Computed values

At the LAK level, In6PNAs2Sb2 (#8) (remark: doubtful: it includes the strain energy of another functional's geometry) shows an excess enthalpy over a mechanical mixture of Cm In3PAsSb and Cm In3NAsSb of 2.833 meV atom⁻¹.